| compound | space group | theory | shear modulus [GPa] | Young's modulus [GPa] |
|---|---|---|---|---|
| orthorhombic LaVO₃ | - | r²SCAN+U | 87 | 224 |
| GeSeS | P2₁/c | r²SCAN+D4 | 10 | 24 |
| Ba₂MgTeO₆ | R-3m | DFT (r2SCAN) | 62 | 156 |
| NaLa₂SbO₆ | P2₁/c | DFT (r2SCAN) | 55 | 140 |
| ThB2C2 | P4/mbm | DFT (r2SCAN) | 145 | 353 |
| Sc₁₄Hf₃Zn₃₁ | P3m1 | DFT (r2SCAN) | 50 | 125 |
| Ca₂Sb | I4/mmm | DFT (r2SCAN) | 29 | 70 |
| Cr₃Ir₂Au₂ | I4/mmm | DFT (r2SCAN) | 71 | 187 |